Simulation summary

[HISS] Fe on Ga's site with added H near the interface of Al2O3 on GaN(0001), interface 1 (Al2O3 on Ga-polar GaN(0001)), 3.4 Å into the GaN (remark: one site in one model; the passivant doesn't stay bonded at the defect; its depth differs with its charge; not checked against measurements): hydrogen binding energy (positive when bound, relative to the free atom) for a charge-conserving reaction at q = +1 = 3.75 eV, energy released on binding a free H atom when E_F lies at the top of the GaN valence band = 3.67 eV
[rev-vdW-DF2] subsurface Cl interstitial in Si-terminated h-MoSi2(10-11), 1.4 Cl atoms/nm², lowest-energy site 2.15–4.3 Å below the surface (remark: metastable, as a structure with a displaced host atom lies over 1 eV lower): Cl height above the topmost atoms of the clean surface = -4.11 angstrom, distance between Cl and the closest Si atom = 2.15 angstrom, distance between Cl and the closest Mo atom = 2.22 angstrom, Bader charge of the chlorine atom = -1.08 e